Si0.5Ge0.5(100)-(2×1), with one Cl on each dimer atom, C atom (in C4H10Ga; bonded to 3 H and C; one of 2 alike) of reacted GaEt3 (split into C4H10ClGa (with Cl from the slab, on Cl) and C2H5 (on Ge)), coverage 0.82 per nm² | PBEsol ΔSCF on r2SCAN+rVV10 geometries (remark: its lab check passed, but had no case like this; one random arrangement of the alloy; other products may be lower) | C 1s binding energy (referenced to the vacuum level of the adsorbate-free surface, calibrated to one measured line) 290.03 eV
bare InP(110) surface, C atom (in C2H6In; bonded to 3 H and In; C-In 2.16 Å) of the adsorbed product of the step InMe3 → InMe2* + Me*, adsorbate coverage of 0.68 per nm² | HSE06 ΔSCF on r2SCAN+rVV10 geometries (remark: its lab check passed, but had no case like this; the product may have lower forms) | C 1s binding energy (referenced to the vacuum level of the adsorbate-free surface, calibrated to one measured line) 288.68 eV
bare NiSi(010), in the setting Pnma, whose b is the shortest axis, C atom (in C4H9S; bonded to 2 H, C and S) of reacted BuSH (split into C4H9S (on Si) and H (on Si)), coverage 0.89 per nm² | PBEsol ΔSCF on r2SCAN+rVV10 geometries (remark: its lab check passed, but had no case like this; the thin slab distorts; the surface is metastable, as it has a lower form; other products may be lower) | C 1s core-level binding energy (CLBE, Fermi-level reference, aligned to one measured peak) 284.86 eV
hydroxylated α-Al2O3(0001), with 15.3 bridging OH per nm², C atom (in a molecule with no bond to the surface; bonded to 2 H, N and C; one of 2 alike) of intact adsorbed SiMe3(NEt2), coverage 0.73 per nm² | HSE06 ΔSCF on r2SCAN+rVV10 geometries (remark: its lab check passed, but had no case like this) | C 1s binding energy (referenced to the vacuum level of the adsorbate-free surface, calibrated to one measured line) 290.06 eV
bare GaN(10-10), C atom (bonded to H, N and C; one of 2 alike) of intact adsorbed pyridine, coverage 1.01 per nm² | r2SCAN ΔSCF on r2SCAN+rVV10 geometries (remark: its lab check passed, but had no case like this; less sure, as electrons probably drifted into a level that the hole pulls down) | C 1s binding energy (referenced to the vacuum level of the adsorbate-free surface, calibrated to one measured line) 291.41 eV
clean (-111)-oriented monoclinic ZrO2 surface, C atom (in CH3S; bonded to 3 H and S) of reacted MeSH (split into CH3S (on Zr) and H (on O)), adsorbate coverage of 0.75 per nm² | r2SCAN ΔSCF on r2SCAN+rVV10 geometries (remark: its lab check passed, but had no case like this; other products may be lower) | C 1s binding energy (referenced to the vacuum level of the adsorbate-free surface, calibrated to one measured line) 290.07 eV
(111) facet of In2O3 in the bixbyite structure, hydroxylated to 3.4 bridging OH per nm², C atom (in C12H33HfN4; bonded to 3 H and N; C-N 1.48 Å) of reacted Hf(NEtMe)4 (turned into C12H33HfN4 (with H from the slab, on O)), adsorbate coverage of 0.56 per nm² | PBEsol ΔSCF on r2SCAN+rVV10 geometries (remark: its lab check passed, but had no case like this; other products may be lower) | C 1s binding energy (referenced to the vacuum level of the adsorbate-free surface, calibrated to one measured line) 290.52 eV
anatase TiO2(001) hydroxylated to 4.7 terminal OH groups/nm², C atom (in C9H24N3Ti; bonded to 3 H and C; one of 3 alike) of the adsorbed product of the step O-H* + Ti(NEtMe)4 → O-Ti(NEtMe)3* + HNEtMe, adsorbate coverage of 0.78 per nm² | HSE06 ΔSCF on r2SCAN+rVV10 geometries (remark: its lab check passed, but had no case like this; the real surface's full reconstruction is left out; the product may have lower forms) | C 1s binding energy (referenced to the vacuum level of the adsorbate-free surface, calibrated to one measured line) 289.82 eV
aminated monoclinic HfO2(001) with 3.8 × 10¹⁴ cm⁻² bridging NH2 and 3.8 × 10¹⁴ cm⁻² bridging OH, C atom (in C6O6W; bonded to O and W; C-O 1.15 Å, C-W 2.02 Å) of reacted W(CO)6 (turned into C6H2NO6W (with NH2 from the slab, on Hf)), adsorbate coverage of 0.95 per nm² | PBEsol ΔSCF on r2SCAN+rVV10 geometries (remark: its lab check passed, but had no case like this; the surface is metastable, as it has a lower form; other products may be lower) | C 1s binding energy (referenced to the vacuum level of the adsorbate-free surface, calibrated to one measured line) 290.86 eV
β-Si3N4(0001) surface with 6.0 F and 6.0 NH per nm², C atom (bonded to 3 H and Al; one of 2 alike) of intact adsorbed AlMe2(OiPr), adsorbate coverage of 0.67 per nm² | PBEsol ΔSCF on r2SCAN+rVV10 geometries (remark: its lab check passed, but had no case like this; at best metastable, as a reacted form is lower) | C 1s binding energy (referenced to the vacuum level of the adsorbate-free surface, calibrated to one measured line) 288.45 eV
bare GaAs(110) surface, C atom (bonded to 2 H, C and Al; one of 2 alike) of intact adsorbed AlEt3, adsorbate coverage of 0.74 per nm² | r2SCAN ΔSCF on r2SCAN+rVV10 geometries (remark: its lab check passed, but had no case like this; partly dissociated, with a bond stretched by over 18%) | C 1s binding energy (referenced to the vacuum level of the adsorbate-free surface, calibrated to one measured line) 288.52 eV
Ta(110) (clean surface), C atom (in C2H5; bonded to 2 H and C, and to 3 Ta of the surface) of reacted GaEt3 (split into C2H5Ga (on Ta), C2H5 (on Ta), C2H4 (on Ta) and H (on Ta)), adsorbate coverage of 0.81 per nm² | RPBE ΔSCF on r2SCAN+rVV10 geometries (remark: its lab check passed, but had no case like this; other products may be lower) | C 1s core-level binding energy (CLBE, Fermi-level reference, aligned to one measured peak) 284.75 eV
Pt(111) (clean surface), C atom (bonded to 3 H and C) of intact adsorbed acetic acid, adsorbate coverage of 0.94 per nm² | PBEsol ΔSCF on r2SCAN+rVV10 geometries (remark: the hole is probably overscreened in this small cell; a charge-transfer final state, so the main line may lie higher) | C 1s core-level binding energy (CLBE, Fermi-level reference, aligned to one measured peak) 285.41 eV
Ru(0001) (clean surface), C atom (bonded to 3 H and C; one of 3 alike) of intact adsorbed dicobalt hexacarbonyl tert-butylacetylene, adsorbate coverage of 0.63 per nm² | r2SCAN ΔSCF on r2SCAN+rVV10 geometries (remark: its lab check passed, but had no case like this; partly dissociated, with a bond stretched by over 18%; a charge-transfer final state, so the main line may lie higher) | C 1s core-level binding energy (CLBE, Fermi-level reference, aligned to one measured peak) 283.93 eV
α-cristobalite SiO2(101) surface with 4.9 single silanol groups per nm², C atom (bonded to 3 H and C; one of 3 alike) of intact adsorbed Y(EtCp)3, adsorbate coverage of 0.61 per nm² | HSE06 ΔSCF on r2SCAN+rVV10 geometries (remark: its lab check passed, but had no case like this) | C 1s binding energy (referenced to the vacuum level of the adsorbate-free surface, calibrated to one measured line) 289.90 eV
fluorinated bixbyite Y2O3(111) surface (3.1 bridging F/nm²), C atom (in C2H3O2; bonded to 3 H and C) of reacted acetic acid (split into C2H3O2 (on Y) and H (on O)), adsorbate coverage of 0.52 per nm² | r2SCAN ΔSCF on r2SCAN+rVV10 geometries (remark: its lab check passed, but had no case like this; other products may be lower) | C 1s binding energy (referenced to the vacuum level of the adsorbate-free surface, calibrated to one measured line) 290.41 eV
clean wurtzite ZnO(10-10), C atom (in C9H21O3Ti; bonded to 3 H and C; C-C 1.52 Å; one of 2 alike) of the adsorbed product of the step Ti(OiPr)4 → Ti(OiPr)3* + OiPr*, adsorbate coverage of 0.75 per nm² | HSE06 ΔSCF on r2SCAN+rVV10 geometries (remark: its lab check passed, but had no case like this; the product may have lower forms) | C 1s binding energy (referenced to the vacuum level of the adsorbate-free surface, calibrated to one measured line) 290.81 eV
Co(0001) (clean surface), C atom (bonded to H, 2 C and Hf; one of 10 alike) of intact adsorbed HfCp2Cl2, adsorbate coverage of 1.19 per nm² | r2SCAN ΔSCF on r2SCAN+rVV10 geometries (remark: its lab check passed, but had no case like this; the hole is probably overscreened in this small cell; a charge-transfer final state, so the main line may lie higher) | C 1s core-level binding energy (CLBE, Fermi-level reference, aligned to one measured peak) 285.11 eV
Ir(111) (clean surface), C atom (bonded to 3 H and N; one of 4 alike) of intact adsorbed W(NtBu)2(NMe2)2, adsorbate coverage of 0.63 per nm² | RPBE ΔSCF on r2SCAN+rVV10 geometries (remark: its lab check passed, but had no case like this) | C 1s core-level binding energy (CLBE, Fermi-level reference, aligned to one measured peak) 284.88 eV
bare In0.5Ga0.5As(110) surface, C atom (bonded to 3 H and Si; one of 2 alike) of intact adsorbed SiMe2(NMe2)2, adsorbate coverage of 0.69 per nm² | r2SCAN ΔSCF on r2SCAN+rVV10 geometries (remark: its lab check passed, but had no case like this; the alloy is an ordered stand-in) | C 1s binding energy (referenced to the vacuum level of the adsorbate-free surface, calibrated to one measured line) 289.44 eV
W(110) (clean surface), C atom (bonded to H, 2 C and Zr, and to W of the surface; one of 2 alike) of intact adsorbed ZrCp(NMe2)3, adsorbate coverage of 0.88 per nm² | RPBE ΔSCF on r2SCAN+rVV10 geometries (remark: its lab check passed, but had no case like this; partly dissociated, with a bond stretched by over 18%) | C 1s core-level binding energy (CLBE, Fermi-level reference, aligned to one measured peak) 284.20 eV
Cu(111) (clean surface), C atom (bonded to 4 C; one of 2 alike) of intact adsorbed 2,2,6,6-tetramethyl-3,5-heptanedione (enol), adsorbate coverage of 0.67 per nm² | RPBE ΔSCF on r2SCAN+rVV10 geometries (remark: its lab check passed, but had no case like this) | C 1s core-level binding energy (CLBE, Fermi-level reference, aligned to one measured peak) 285.49 eV
adsorbate-free cubic-phase TaN(100) with structural distortion, C atom (bonded to 3 H and N; one of 6 alike) of intact adsorbed SiH(NMe2)3, adsorbate coverage of 0.65 per nm² | PBEsol ΔSCF on r2SCAN+rVV10 geometries (remark: its lab check passed, but had no case like this; the thin slab distorts; the surface is metastable, as it has a lower form; the slab is probably too thin, so it may be 0.4 eV off; the hole is probably overscreened in this small cell; a charge-transfer final state, so the main line may lie higher) | C 1s core-level binding energy (CLBE, Fermi-level reference, aligned to one measured peak) 286.93 eV
adsorbate-free Si(111) (2×2) surface with adatoms and rest atoms, C atom (bonded to 2 H, C and S) of intact adsorbed EtSH, adsorbate coverage of 0.65 per nm² | r2SCAN ΔSCF on r2SCAN+rVV10 geometries (remark: its lab check passed, but had no case like this; the real surface's full reconstruction is left out; at best metastable, as a reacted form is lower; less sure, as electrons probably drifted into a level that the hole pulls down) | C 1s binding energy (referenced to the vacuum level of the adsorbate-free surface, calibrated to one measured line) 291.07 eV